SiHCl3 on the (111) face of fluorinated bixbyite Y2O3 with 3.1 bridging F/nm² (intact molecule, surface coverage 0.52 nm^-2) was studied in rev-vdW-DF2//r²SCAN+rVV10 (remark: not checked against measurements; at best metastable, as a reacted form is lower in r2SCAN+rVV10), where its adsorption energy (negative if bound) equals -1.63 eV. Within harmonic transition-state theory on rev-vdW-DF2, the elementary step Si3H8* → SiH3SiHSiH3* + H* on the Si termination of TaSi2(10-12) at 7.9 nm⁻² Br precoverage (1.53 nm² surface supercell) (remark: this method missed its lab check on clean surfaces' barriers; the layer has a lower arrangement that the search missed; the surface itself rearranges; the layer rearranges into a higher form than its reference, and a lower one may exist; may include a further rebuilding of the surface; only an estimate, as no saddle converged) is found to have a log10 of the reaction probability per collision from the gas (300 °C, if the layer doesn't block it) of -17.4. The band of the O-H stretch of hydrogen-bonded OH bonded to Hf and Si (one mode per cell) at the reacting site before the step O-HfCl3* + H2 → O-HfHCl2* + HCl (earlier: HfCl4 binds at O-H and loses Cl as HCl) on α-cristobalite SiO2(101) with 4.9 single silanols per nm² (1.6 nm² cell) was studied in DFT-PBEsol (remark: not checked against measurements; rough, from few k-points), where its infrared intensity (per cell, summed over both in-plane directions) equals 840 km/mol. the transition state for H diffusion into Al-terminated Al3Ti(110) (H at 1.4 at./nm², between its strongest binding sites 0 to 2.15 Å and 2.15 to 5 Å under the surface) was studied in rev-vdW-DF2, where its largest displacement of a host atom equals 0.29 Å and its strain energy of the host lattice equals 0.15 eV. Within r²SCAN+rVV10, Zr adatom on free-standing O-doped 1H-MoSe2 monolayer (one upper-face Se replaced by O) (remark: this method missed its lab check; the top is a crossing of two electronic states; the highest hop lies on one face, not in the crossing) is found to have an energy relative to the free atom (at the transition state for passing through) of -2.24 eV, an energy relative to bulk Zr (at the transition state for passing through) of 3.71 eV and an energy relative to an adatom on the pristine sheet (at the transition state for passing through) of 0.14 eV. Within LC-ωPBE-D3(BJ)/SMD//B3LYP-D4 with no outer waters, the aqueous conversion of [Hf(C4H2O4)(OH)2(H2O)5] (dodecahedral, singlet, ligand bound by 1 carboxyl O) to [Hf(C4H3O4)(OH)3(H2O)2] (octahedral, singlet, ligand bound by 1 carboxyl O, protonated at carboxyl O) (balanced by liquid water; ligand, in any protonation state: maleate) (remark: not checked against measurements) is found to have a standard Gibbs energy change at 25 °C of -26.9 kJ/mol. a single Nb adatom on Ir(100) was studied in transition-state theory on r²SCAN+rVV10 (remark: this method missed its lab check on barriers), where its rate per path of hopping in the easiest direction (25 °C) equals 5.8e-10 s⁻¹, its rate per path of hopping in the easiest direction (100 °C) equals 1.3e-05 s⁻¹, its rate per path of hopping in the easiest direction (250 °C) equals 1.2 s⁻¹ and its rate per path of hopping in the easiest direction (400 °C) equals 680 s⁻¹. Within PBEsol at r²SCAN's lattice, a Si_i center in β-SiC (3C polytype, charge 0, C2v symmetry, local vibrational mode: the highest of 4, mainly a stretch of C-Si) (remark: may lie within the host's longitudinal optical band) is found to have a harmonic wavenumber of 999 cm-1.